r2SCAN meta-GGA gives Zr$_{2}$Ni$_{2}$Sn (P4$_{2}$/mnm) a R(450 nm) of 53 %, a R(550 nm) of 53 %, a R(633 nm) of 55 % and a R(650 nm) of 56 %.
r2SCAN meta-GGA gives Ca$_{2}$LaCu$_{2}$GaO$_{7}$ (P1) a magnetization M of 0.00 μB/atom.